First-principles data

| Compound | Space group | Case | Theory | Result |
|---|---|---|---|---|
| quaternary Heusler SnNiCoMn | - | - | rVV10 | mean density of states in a window of roughly ±0.2 eV centred on EF 0.879 states/eV per atom; Fermi-surface average of vF 3.137 10⁵ m/s; spin polarization near EF -46.08 %; largest atomic spin magnetic moment 3.396 μ_B |
| TaSbSe5 | I4mm, #107 | - | DFT-PBE | mean density of states in a window of roughly ±0.2 eV centred on EF 0.432 states/eV per atom |
| YAuCu4 | F-43m | +4.5% biaxial strain in the (001) plane | DFT-PBEsol | mean density of states in a window of roughly ±0.2 eV centred on EF 0.505 states/eV per atom |
| ordered Sn0.5Ge0.1Si0.4 | R3m, #160 | - | DFT-PBE | mean density of states in a window of roughly ±0.2 eV centred on EF 0.178 states/eV per atom |